Computed values

Substitutional selenium on the bismuth site in hexagonal Li2Ba2SbBi (P-6m2, #187) (1/4 substitution) was studied in r2SCAN, where its ΔE_sub equals -0.9 eV.

A neutral niobium vacancy (site 2 of 2) in trigonal HfTaNbN3 (P3m1, #156) (48-atom supercell, elemental reference states) was studied in r2SCAN, where its formation energy E_f equals 3.3 eV.

Within HSE06+D3(BJ), monoclinic HfVS2Se2 (C2/m, #12) is found to have a calculated energy gap of 0.0 eV.

Within PBEsol, monoclinic Mo2InGaO8 (C2, #5) is found to have a N(E) within ~0.4 eV of EF of 0.328 states/eV per atom and a max. atomic spin moment ms of 0.522 μ_B.

A neutral bismuth-on-palladium antisite in cubic Pd6BiO8 (Fm-3m, #225) (30-atom host supercell) was studied in r2SCAN, where its N(E) within ~0.4 eV of EF equals 0.181 states/eV per atom.

Within MEAM (force field), a (100)-oriented surface of orthorhombic VPd5 (Cmmm, #65) (7.7 Å thick) is found to have a γ_surf of 2.0 J/m².

hexagonal LaPt2Ga (P63/mmc, #194) was studied in PBEsol, where its ΔEf equals -1.0 eV per atom.

Within HSEsol, a (101)-oriented surface of tetragonal ScTiP (P4/nmm, #129) (13.1 Å thick) is found to have a calculated energy gap of 0.0 eV.

tetragonal Ni5GeSi (P4/mmm, #123) was studied in PBEsol, where its N(E) within ~0.4 eV of EF equals 0.462 states/eV per atom.

Within HSE06, a neutral Se vacancy in AgPbSeF (P4/nmm) (32-atom cell) is found to have a calculated widest band gap in the vicinity of the Fermi level of 1.158 eV and a calculated HOMO-LUMO gap of 1.158 eV.

As substituting for S (site 2 of 5) in W2MoS5Te (P3m1) (1 in 20) was studied in r²SCAN+D3(BJ), where its ΔE_sub equals 1.9 eV.

Within HSE12, a neutral zirconium vacancy (site 1 of 2) in rhombohedral Zr4NbN5 (R-3m, #166) (30-atom host supercell) is found to have a N(E) within ~0.4 eV of EF of 0.246 states/eV per atom.

Substitutional silicon on the aluminum site (14-fold site) in tetragonal ScTiNi4Al2 (P4/mmm, #123) (1/8 substitution) was studied in r²SCAN+SOC, where its N(E) within ~0.4 eV of EF equals 0.635 states/eV per atom.

A neutral tellurium vacancy (next to 3 W) in monoclinic TaW3Se5Te3 (Pm, #6) (24-atom host supercell) was studied in BEEF-vdW, where its N(E) within ~0.4 eV of EF equals 0.374 states/eV per atom.

Within PBEsol, a thin (010)-oriented layer of TiIr (~8 Å slab cut parallel to {110} of the tetragonal parent structure, with Ni occupying the outermost Ir sites) is found to have a vacuum work function of 4.1 eV.

A (001)-oriented surface of orthorhombic ZrCoGa2 (Cmcm, #63) (9.5 Å thick) was studied in r²SCAN+rVV10, where its γ_surf equals 2.2 J/m².